Compound	Space group	Theory	Result
Ti5Ir6Ga	Immm	r2SCAN	total DOS at the Fermi energy calculated with SOC 0.53 per eV per atom
MnGaF5·2H2O	Imma, orthorhombic	r2SCAN+U shifted to the HSE06 gap	long-wavelength refractive index 1.45; optical dielectric constant 2.09; refractive index n (λ = 589 nm) 1.46; Δn (long-wavelength limit) 0.031; Δn at 589 nm 0.031; constringence 82
KUPuBr6	P-31c	r2SCAN+U	mean Bader charge on potassium atoms 0.87 e; mean Bader charge on uranium atoms 2.00 e; mean Bader charge on plutonium atoms 1.55 e; mean Bader charge on bromine atoms -0.74 e
U2H2IBr3	P3m1, trigonal	r2SCAN+rVV10	spacing between the uppermost valence band and the next one of like spin 0.01 eV
Fe2IrCl8	Cm, monoclinic	r2SCAN+U+rVV10 shifted to the HSE06 gap	long-wavelength refractive index 2.11; optical dielectric constant 4.43; refractive index n (λ = 589 nm) 2.33; Δn (long-wavelength limit) 0.286; Δn at 589 nm 1.370; direct absorption onset at α = 1 μm⁻¹ 1.68 eV
LuTeAt	Pmmn, orthorhombic	r2SCAN+rVV10 shifted to the HSE06 gap	theoretical absorption edge offset above Eg 0.89 eV; direct absorption onset at α = 10 μm⁻¹ 3.09 eV; optical absorption coefficient for vertical transitions at a wavelength of 589 nm 0.0056 per μm; ideal solar conversion efficiency of a 0.5 micron thick PV cell without phonon-assisted absorption 5.1 %
TiV2	I4/mmm, tetragonal	r2SCAN	minimum V–V interatomic distance 2.68 Å; distance between the nearest titanium and vanadium atoms 2.73 Å
Hf2Ni2Be15	R-3m, rhombohedral	r2SCAN	EFG tensor eigenvalue Vzz for Hf -10.6 ×10²¹ V/m²; electric field gradient asymmetry η at the hafnium nucleus 0.00; size of the Hf NMR quadrupolar coupling CQ 862 MHz; highest-frequency Hf NQR line 185 MHz; EFG tensor eigenvalue Vzz for Ni -3.53 ×10²¹ V/m²; electric field gradient asymmetry η at the nickel nucleus 0.00
Tl2U3O8(IO3)4	P-1, triclinic	r2SCAN	5f orbital population per U atom (occupied states) 2.6; occupied U 5f band center relative to the valence band maximum -1.99 eV; 5p orbital population per I atom (occupied states) 2.2; occupied I 5p band center relative to the valence band maximum -5.53 eV; 2p orbital population per O atom (occupied states) 4.7; occupied O 2p band center relative to the valence band maximum -2.66 eV
La8GaSn2	C2/m	r2SCAN	formation energy per atom -0.50 eV atom⁻¹
Sr2SnBiAs	P21/m	r2SCAN+rVV10	cell volume per atom 34.8 Å3/atom
Ag5Sb	Amm2, orthorhombic	r2SCAN	EFG tensor eigenvalue Vzz for Sb 8.56 ×10²¹ V/m²; electric field gradient asymmetry η at the antimony nucleus 0.89; size of the Sb NMR quadrupolar coupling CQ 112 MHz; highest-frequency Sb NQR line 30.2 MHz